Simulation summary

SrHCl (strontium hydride chloride) in P4/nmm; r2SCAN+D3; formation energy: -1.89 eV/atom
TiVC in R3m; DFT-r2SCAN; formation energy: -0.59 eV/atom
HgVAsO6 in P3, no spin; r2SCAN+rVV10; formation energy: -1.59 eV/atom
HfRhSi in Pnma; DFT-PBEsol; formation energy: -1.12 eV/atom
Cs2TlInF6 in Fm-3m; DFT-r2SCAN; formation energy: -2.77 eV/atom
Te5I2 in R-3m; vdW-DF-cx; formation energy: 0.00 eV/atom
NH4InBr2 in Pmm2; r2SCAN+rVV10; formation energy: -0.62 eV/atom
NaTaN2 in P2/c; DFT-r2SCAN; formation energy: -1.12 eV/atom
NaCaP in F-43m; DFT-r2SCAN; formation energy: -1.00 eV/atom
Cu3Tl2Ga8Pb2 in I4/mmm, spin polarisation off; DFT-r2SCAN; formation energy: -0.03 eV/atom
Sr2RuH6 in Fm-3m; r2SCAN+rVV10; formation energy: -0.71 eV/atom
LaIr5Pd2Ga9 in I4mm; DFT-r2SCAN; formation energy: -0.55 eV/atom